DFT results

Compound  System  Method  Remark  Removal energy (at the easiest site found, with any ligands taken from the surface) [eV]
HBr/Si(100) at a coverage of 3.4 HBr per nm², starting from the clean p(2×2) buckled-dimer surface  removal of one surface atom as SiBr2(g), 1.18 nm² cell  rev-vdW-DF2//r²SCAN+rVV10  not checked against measurements; an upper bound  5.43